First-principles data

Formula, Space group, System, Functional, Remark, Result
monoclinic HfO2, -, "point defect Os_Hf, charge +3, spin 1/2, about C1 symmetry, nucleus: Hf with 7 O at 2.03 to 2.27 Å, 3.46 Å from the atom with the most spin", PBEsol on HSE06 geometries, -, net spin on the atom (in its Voronoi cell) 0.006 electrons
monoclinic ZrO2, -, "Nb_Zr-O_i associate, charge -2, spin 1/2, about C1 symmetry, nucleus: Zr with 8 O at 2.08 to 2.52 Å, 3.39 Å from the atom with the most spin", r2SCAN on HSE06 geometries, -, net spin on the atom (in its Voronoi cell) 0.006 electrons
HfZrO4, "Pc, monoclinic", "Mg_Hf-Ta_Hf associate, polar orthorhombic phase, Hf and Zr in alternate (001) planes, charge -2, spin 1/2, about C1 symmetry, nucleus: Mg with 6 O at 2.07 to 2.30 Å, part of the defect, 3.59 Å from the atom with the most spin", r2SCAN on HSE06 geometries, -, net spin on the atom (in its Voronoi cell) 0.000 electrons
4H-SiC, -, "Ga_Si-Sc_Si associate, 4H polytype, charge -1, spin 1/2, on the hexagonal site of Si and the quasi-cubic site of Si, about Cs symmetry, nucleus: C with 2 Si at 1.82 to 1.83 Å, 1 Ga at 2.00 Å and 1 Sc at 2.12 Å, with the most spin", r2SCAN on HSE06 geometries, -, net spin on the atom (in its Voronoi cell) 0.525 electrons
cubic Y2O3, -, "point defect Si_Y, charge +2, spin 1/2, on the Y site with 6 O at a mean 2.28 Å, about C1 symmetry, nucleus: Y with 6 O at 2.21 to 2.48 Å, 2.23 Å from the atom with the most spin", DFT-HSE06, -, net spin on the atom (in its Voronoi cell) -0.013 electrons; net s spin on the atom (in its PAW sphere) -0.002 electrons; net p spin on the atom (in its PAW sphere) -0.007 electrons; net d spin on the atom (in its PAW sphere) -0.016 electrons
diamond cubic Si, Fd-3m, "Zn on Si's site next to interstitial Cr, charge +1, spin 3/2, about C3v symmetry, nucleus: Si with 4 Si at 2.34 to 2.40 Å and 1 Cr at 2.57 Å, 2.57 Å from the atom with the most spin, mean of 3 alike", DD-PBE0 on HSE06 geometries, may be spin-contaminated, net spin on the atom (in its Voronoi cell) 0.056 electrons
zinc blende GaP, -, "O_P-Si_Ga associate, charge +1, spin 1/2, about Cs symmetry, nucleus: P with 4 Ga at 2.33 to 2.38 Å, 2.33 Å from the atom with the most spin, mean of 2 alike", DFT-HSE06, this charge is never the stable one, net spin on the atom (in its Voronoi cell) 0.034 electrons; net s spin on the atom (in its PAW sphere) 0.002 electrons; net p spin on the atom (in its PAW sphere) 0.011 electrons; net d spin on the atom (in its PAW sphere) 0.003 electrons
alpha-Al2O3, -, "point defect Nb_Al, charge 0, spin 1, about C3 symmetry, nucleus: Al with 6 O at 1.84 to 1.98 Å, 3.57 Å from the atom with the most spin, mean of 3 alike", DFT-HSE06, -, net spin on the atom (in its Voronoi cell) 0.003 electrons; net s spin on the atom (in its PAW sphere) 0.002 electrons; net p spin on the atom (in its PAW sphere) 0.002 electrons; net d spin on the atom (in its PAW sphere) 0.001 electrons